compound & case & theory & r(Ge-S) (center to ligand) [Å] & ∠S–Ge–S [degrees] \\
\hline
gaseous Ge(SH)2⁺ & doublet, cation of: bis(sulfanyl)germanium & ωB97X-D3(BJ) & 2.138 & 116 \\
gaseous Ge(SH)2⁻ & doublet, anion of: bis(sulfanyl)germanium & ωB97X-D3(BJ) & 2.354 & 96 \\